Calculated properties

Formula & Space group & System & Functional & Result \\
\hline
RbNa2 & P4/nmm & - & vdW-DF3-opt2 & ΔH_f 0.0 eV atom⁻¹ \\
sodium barium nitride NaBa₃N & Pm3̄m & - & r²SCAN & ΔH_f -0.2 eV atom⁻¹ \\
cesium silver mercury oxide CsAgHg₃O₄ & P4̄2₁m & - & r²SCAN & ΔH_f -0.5 eV atom⁻¹ \\
WMo₂Te₂O₁₅ & Cc & no spin & r²SCAN & ΔH_f -1.6 eV atom⁻¹ \\
scandium copper silicide ScCuSi & Pnma & - & r2SCAN+rVV10 & integrated solar absorptance A_sol of an optically flat surface 48 %; negative of the ratio of the real to the imaginary part of the permittivity at 633 nm 0.00; reflectance at 633 nm 51 %; visible light transmission (VLT) at 10 nm film thickness 25 %; ΔR between polarizations at 633 nm 6 points; average interband ε_2 from 800 to 2500 nm 28.1 \\
Hg₂P₂Se₆ & C2/m & - & vdW-DF3-opt2 & net magnetization 0.0 μB per atom \\
intermetallic Li₂Ni₆Sn₇ & P3m1 & - & r²SCAN & net magnetization 0.0 μB per atom \\
intermetallic TlPb₃ & Pm3̄m & - & PBEsol with the coupling to phonons & electronic heat capacity coefficient γ_el 9.75 mJ/(mol K²) \\